compound, symmetry, system, method, result
Ba1 O5 Sr1 Y2, "P-1, triclinic", "+1.5% (001) biaxial strain, out-of-plane dimension fixed", r²SCAN, nearest-neighbor distance averaged over all atoms 2.339 angstrom; distance from yttrium to the closest atom in its first coordination shell 2.222 angstrom; distance from yttrium to the furthest atom in its first coordination sphere 2.476 angstrom
Au4 Ba3 Cd1 Li3, "Cm, monoclinic", with the lattice vectors of Ba3Mg3CdAu4, PBEsol, nearest-neighbor distance averaged over all atoms 2.963 angstrom; ⟨d⟩ from the Li site to its 10 NNs 3.179 angstrom
As2 Ga1 P1 Sb2, "Imm2, orthorhombic", with the lattice vectors of In2GaPAs2, PBEsol, nearest-neighbor distance averaged over all atoms 2.498 angstrom; ⟨d⟩ from the Sb site to its 4 NNs 2.717 angstrom
MnRh3Ga2, P-3m1, spins up-up-down-down, PBEsol, nearest-neighbor distance averaged over all atoms 2.566 angstrom
Ca1 O6 Sn1 Te1, "P312, trigonal", +3% axial strain along [1-100] at fixed cross-section, HSE06, nearest-neighbor distance averaged over all atoms 2.002 angstrom; distance from calcium to the closest atom in its first coordination shell 2.428 angstrom; distance from calcium to the furthest atom in its first coordination sphere 2.477 angstrom
Fe1 Hf1 In1 Rh1, "F-43m, cubic", with the lattice vectors of HfFeRhAl, r²SCAN, nearest-neighbor distance averaged over all atoms 2.647 angstrom; ⟨d⟩ from the In site to its 8 NNs 2.647 angstrom
NiPtAgCuGa4, Pmm2, on the lattice of NiPtAgCuAl4, r²SCAN, nearest-neighbor distance averaged over all atoms 2.537 angstrom; ⟨d⟩ from the Ga site to its 12 NNs 2.744 angstrom
Br1 Fe2 I5, "Cm, monoclinic", with the lattice vectors of Ir2I5Br, r2SCAN+rVV10, nearest-neighbor distance averaged over all atoms 2.670 angstrom; ⟨d⟩ from the Fe site to its 6 NNs 2.712 angstrom
Ga1 N2 Sc1, "P-3m1, trigonal", with the lattice vectors of GaAlN2, HSE06+D3, nearest-neighbor distance averaged over all atoms 1.897 angstrom; ⟨d⟩ from the Sc site to its 5 NNs 2.034 angstrom
Mg6Rh2Pt, P-3m1, "+2% biaxial strain in the (0001) plane, other dimensions held", r²SCAN, nearest-neighbor distance averaged over all atoms 2.671 angstrom; distance from platinum to the closest atom in its first coordination shell 2.545 angstrom; distance from platinum to the furthest atom in its first coordination sphere 2.762 angstrom
Ga2 La1 Y1 Zn2, "P-3m1, trigonal", with the lattice vectors of SrYZn2Ga2, r²SCAN, nearest-neighbor distance averaged over all atoms 2.786 angstrom; ⟨d⟩ from the La site to its 14 NNs 3.439 angstrom
rock-salt thallium monochloride, -, "+2% (110) biaxial strain, out-of-plane dimension fixed", PBEsol, nearest-neighbor distance averaged over all atoms 3.197 angstrom; distance from thallium to the closest atom in its first coordination shell 3.197 angstrom; distance from thallium to the furthest atom in its first coordination sphere 3.228 angstrom